Simulation summary

We ran rev-vdW-DF2 on Rh3MgB (No. 38) and found that its density of states within about 0.2 eV of the Fermi level is 0.720 states/eV per atom. When Al3RuMn2 (No. 123) is calculated with DFT (PBEsol), the density of states within about 0.2 eV of the Fermi level is 0.732 states/eV per atom, the spin polarisation near the Fermi level is -62.87 %, the shear modulus (Hill average) is 78.56 GPa, the Young's modulus (Hill average) is 203.4 GPa, the elastic constant C11 is 252.8 GPa and the elastic constant C12 is 95.83 GPa. When Au2V3 (No. 139) is calculated with DFT (r2SCAN), the density of states within about 0.2 eV of the Fermi level is 0.726 states/eV per atom. We ran DFT (r2SCAN) on MnNb2 (No. 139) and found that its density of states within about 0.2 eV of the Fermi level is 0.479 states/eV per atom and its mean Fermi velocity is 5.914 10⁵ m/s. When CoSc4 (No. 87) ((100)-plane biaxial strain: +1%) is calculated with DFT (PBEsol), the density of states within about 0.2 eV of the Fermi level is 1.216 states/eV per atom, the energy relative to the unstrained cell is 1.019 meV/atom and the mean in-plane stress, positive in tension is 0.810 GPa. We ran DFT (r2SCAN) on Zn2ScY (No. 225) and found that its density of states within about 0.2 eV of the Fermi level is 0.854 states/eV per atom, its mean Fermi velocity is 3.570 10⁵ m/s, its Drude plasma energy (mean over directions) is 4.187 eV and its resistivity times mean free path, ρλ (mean over directions) is 12.18 10⁻¹⁶ Ω m². When CuAuHf (No. 129) is calculated with TPSS, the density of states within about 0.2 eV of the Fermi level is 0.475 states/eV per atom. We ran DFT (LDA) on NaCl-type CrC ((110)-plane biaxial strain: -0.8%) and found that its density of states within about 0.2 eV of the Fermi level is 1.018 states/eV per atom, its mean Fermi velocity is 3.253 10⁵ m/s and its largest spin moment on one atom is 0.000 μB. When Zr3W3Ge2Si (P-62m) is calculated with DFT (LDA), the density of states within about 0.2 eV of the Fermi level is 1.002 states/eV per atom. When Cu3Mn (R-3m) is calculated with vdW-DF-C09 (remark: not the ground state), the density of states within about 0.2 eV of the Fermi level is 0.642 states/eV per atom, the mean Fermi velocity is 3.677 10⁵ m/s, the spin polarisation near the Fermi level is -41.48 % and the largest spin moment on one atom is 3.486 μB. When SrCo2Pb2 (I4/mmm) is calculated with r2SCAN-L, the density of states within about 0.2 eV of the Fermi level is 0.636 states/eV per atom. We ran optB88-vdW on Si4GeC3 (P-43m) (+1.6% biaxial strain in the (001) plane) and found that its density of states within about 0.2 eV of the Fermi level is 0.102 states/eV per atom, its energy relative to the unstrained cell is 6.114 meV/atom and its mean in-plane stress, positive in tension is 4.667 GPa. When AlZr3 (Pmm2) is calculated with DFT (r2SCAN), the density of states within about 0.2 eV of the Fermi level is 0.955 states/eV per atom, the mean Fermi velocity is 2.505 10⁵ m/s, the Drude plasma energy (mean over directions) is 3.188 eV and the resistivity times mean free path, ρλ (mean over directions) is 15.61 10⁻¹⁶ Ω m². When WCo (Pmma) (+1.5% biaxial strain in the (001) plane) is calculated with LDA+SOC, the density of states within about 0.2 eV of the Fermi level is 0.869 states/eV per atom, the mean Fermi velocity is 3.555 10⁵ m/s, the energy relative to the unstrained cell is 10.15 meV/atom and the mean in-plane stress, positive in tension is 8.417 GPa. When Sc3CPb (No. 221) is calculated with WC, the density of states within about 0.2 eV of the Fermi level is 0.505 states/eV per atom. When Ti2LiC (No. 160) is calculated with HSE12, the density of states within about 0.2 eV of the Fermi level is 0.654 states/eV per atom and the mean Fermi velocity is 2.653 10⁵ m/s. When GaW2C (No. 160) ((0001)-plane biaxial strain: +1.2%) is calculated with rMS-RPBEl, the density of states within about 0.2 eV of the Fermi level is 0.604 states/eV per atom, the mean Fermi velocity is 4.892 10⁵ m/s, the energy relative to the unstrained cell is 2.109 meV/atom and the mean in-plane stress, positive in tension is 2.144 GPa. When LuC8 (No. 191) (using the LaC8 cell parameters) is calculated with DFT (PBEsol), the density of states within about 0.2 eV of the Fermi level is 0.258 states/eV per atom. When vulcanite CuTe (No. 59) is calculated with r2SCAN+D3(BJ) (remark: doubtful), the density of states within about 0.2 eV of the Fermi level is 0.330 states/eV per atom. We ran DFT (r2SCAN) on Al3Ru2In (No. 123) and found that its density of states within about 0.2 eV of the Fermi level is 0.241 states/eV per atom. When SbAlPAs (No. 9) (using the TlAlPAs cell parameters) is calculated with DFT (PBEsol), the density of states within about 0.2 eV of the Fermi level is 0.341 states/eV per atom. We ran LDA (VWN) on Al3Ru4Zr (No. 123) and found that its density of states within about 0.2 eV of the Fermi level is 0.749 states/eV per atom. We ran WC on PdPtScY (No. 216) and found that its density of states within about 0.2 eV of the Fermi level is 0.631 states/eV per atom and its mean Fermi velocity is 5.857 10⁵ m/s. When SnAgLu (No. 186) (using the ScAgSn cell parameters) is calculated with hybrid DFT (HSE06), the density of states within about 0.2 eV of the Fermi level is 0.112 states/eV per atom. When Cu2SnTe3 (Imm2) (at 1.5 GPa) is calculated with optB86b-vdW, the density of states within about 0.2 eV of the Fermi level is 0.126 states/eV per atom. We ran EV93 on AgAu3La2 (No. 25) and found that its density of states within about 0.2 eV of the Fermi level is 0.804 states/eV per atom. We ran hybrid DFT (HSE06) on Hf5BN4 (I4/m) and found that its density of states within about 0.2 eV of the Fermi level is 0.212 states/eV per atom. We ran N12 on NiCoIn2Sb2 (No. 160) ((10-10)-plane biaxial strain: +0.5%) and found that its density of states within about 0.2 eV of the Fermi level is 0.375 states/eV per atom, its energy relative to the unstrained cell is 0.400 meV/atom and its mean in-plane stress, positive in tension is 0.768 GPa. We ran SCAN on Al3BaSi (No. 107) and found that its density of states within about 0.2 eV of the Fermi level is 0.309 states/eV per atom. We ran rSCAN on GaZn2LaMg (No. 119) and found that its density of states within about 0.2 eV of the Fermi level is 0.500 states/eV per atom. When AlCuBaSi2 (No. 119) ([001] axis strained by +1.6%, remaining dimensions unchanged) is calculated with hybrid DFT (HSE06), the density of states within about 0.2 eV of the Fermi level is 0.159 states/eV per atom, the energy relative to the unstrained cell is 1.855 meV/atom and the uniaxial stress, positive in tension is 1.841 GPa. We ran hybrid DFT (HSE06) on WNbGe2Si2 (Cm) and found that its density of states within about 0.2 eV of the Fermi level is 0.222 states/eV per atom.